First-principles data

compound	space group	case	functional	remark	Seebeck coefficient (1e+18 cm⁻³ doping, 900 K) [uV/K]	Seebeck coefficient (1e+19 cm⁻³ doping, 900 K) [uV/K]	Seebeck coefficient (1e+20 cm⁻³ doping, 900 K) [uV/K]	Seebeck coefficient (1e+21 cm⁻³ doping, 900 K) [uV/K]
Sr4PdTi3O12	#2	n-type conduction	r2SCAN + spin-orbit coupling	The undoped crystal's own electrons and holes change the coefficient by 10 μV/K or more up to 10¹⁸ per cm³ at 900 K, and the second set's often at heavier doping and lower temperature too. Those values hang on the gap, and on giving electrons and holes the same relaxation time. r2SCAN usually makes a gap too narrow. HSE06 gives these bands a gap of 2.25 eV	-573	-399	-211	-90